Simulation summary

Q: What does DFT-r2SCAN give for Mn2RuV3 in P4/mmm, #123?
A: The shear modulus is 94 GPa and the Young's modulus is 222 GPa.

Q: What does DFT-r2SCAN give for LaIr2In7 in I4/mmm?
A: The shear modulus is 38 GPa and the Young's modulus is 99 GPa.

Task: estimate the DFT-r2SCAN result for spinel MgTe4Y2.
Answer: shear modulus 15 GPa and Young's modulus 41 GPa

Q: What does DFT-r2SCAN give for Ta2NbW8 in C2/m?
A: The shear modulus is 125 GPa and the Young's modulus is 326 GPa.

Q: What does r²SCAN+U give for Mg3Ni3MnO8 in R-3m?
A: The shear modulus is 104 GPa and the Young's modulus is 259 GPa.

Q: What does DFT-r2SCAN give for Al24CoGa7N32 in Cm, #8?
A: The shear modulus is 124 GPa and the Young's modulus is 311 GPa.

Q: What does DFT-r2SCAN give for IrRu48W15 in Fmm2, #42?
A: The shear modulus is 180 GPa and the Young's modulus is 458 GPa.

Task: estimate the DFT-r2SCAN result for Mg3O6W in R-3, #148.
Answer: shear modulus 73 GPa and Young's modulus 188 GPa

Task: estimate the DFT-r2SCAN result for Ga2La in P6/mmm, #191.
Answer: shear modulus 58 GPa and Young's modulus 137 GPa

Task: estimate the DFT-r2SCAN result for Ba4Cd3Li2P6 in Cmcm, #63.
Answer: shear modulus 35 GPa and Young's modulus 84 GPa

Task: estimate the r²SCAN+rVV10 result for BaS4Sn3 in Pm, #6.
Answer: shear modulus 23 GPa and Young's modulus 57 GPa

Task: estimate the r²SCAN+rVV10 result for LaRhS3 in Pnma, #62.
Answer: shear modulus 49 GPa and Young's modulus 127 GPa

Task: estimate the r²SCAN+rVV10 result for Bi4GeSTe6 in P-3m1, #164.
Answer: shear modulus 21 GPa and Young's modulus 51 GPa

Task: estimate the DFT-r2SCAN result for GeMg2Rh in P63/mmc, #194.
Answer: shear modulus 57 GPa and Young's modulus 143 GPa

Task: estimate the DFT-r2SCAN result for Hf2MoIn in P4/mmm.
Answer: shear modulus 61 GPa and Young's modulus 159 GPa

Task: estimate the DFT-r2SCAN result for Ba5In5O12 in P-1.
Answer: shear modulus 41 GPa and Young's modulus 108 GPa

Q: What does DFT-r2SCAN give for BaNbO6SrZr in F-43m, #216?
A: The shear modulus is 92 GPa and the Young's modulus is 235 GPa.

Task: estimate the r²SCAN+U result for Li2Mn5F12 in P21/c.
Answer: shear modulus 29 GPa and Young's modulus 77 GPa

Task: estimate the r²SCAN+rVV10 result for GdI6KNa2 in R3, #146.
Answer: shear modulus 5 GPa and Young's modulus 15 GPa

Task: estimate the DFT-r2SCAN result for Al6CoCu3 in P3m1, #156.
Answer: shear modulus 90 GPa and Young's modulus 218 GPa

Task: estimate the r²SCAN+rVV10 result for NaBa2O in Cmme.
Answer: shear modulus 5 GPa and Young's modulus 14 GPa

Q: What does r²SCAN+rVV10 give for CaI6K4 in R-3c, #167?
A: The shear modulus is 7 GPa and the Young's modulus is 19 GPa.

Q: What does DFT-r2SCAN give for CaTi5O11 in P21/c?
A: The shear modulus is 62 GPa and the Young's modulus is 160 GPa.

Q: What does DFT-r2SCAN give for BiPd2Sn in Pmmn, #59?
A: The shear modulus is 25 GPa and the Young's modulus is 70 GPa.